First-principles data

compound; space group; case; theory; remark; result
FeY2C; Immm, orthorhombic; -1% isotropic strain within the (001) plane; DFT-PBEsol; -; "longest Fe–X distance (X = first-shell neighbor) 1.798 Å; lattice strain perpendicular to the (001) planes 1.150 %"
Ga4Fe5Mn; P4/mmm, tetragonal; strained +3.38% in shear between [100] and [001]; DFT-PBEsol; doubtful; longest Fe–X distance (X = first-shell neighbor) 2.933 Å
Fe3Co4Ni5; Pmm2; +1.5% biaxial strain in the (001) plane; DFT-PBEsol; -; "longest Fe–X distance (X = first-shell neighbor) 2.501 Å; lattice strain perpendicular to the (001) planes -1.799 %"
FeMnPtPd2Ni3; Pm; at 3 GPa; DFT-PBEsol; -; "longest Fe–X distance (X = first-shell neighbor) 2.707 Å; change in cell volume -1.360 %"